{"formula": "single tantalum adatom at the B-type step edge, with its triangular microfacet, on platinum (111)", "xc": "transition-state theory on r²SCAN+rVV10 with PBEsol's prefactor", "remark": "this method missed its lab check on barriers; the adatom is metastable, as it's lower once it enters or rearranges the surface; the slab's magnetism may be an artefact", "hopping rate per path for step descent at 25 °C [s⁻¹]": 3.2e-08, "hopping rate per path for step descent at 100 °C [s⁻¹]": 0.00033, "hopping rate per path for step descent at 250 °C [s⁻¹]": 12, "hopping rate per path for step descent at 400 °C [s⁻¹]": 4100}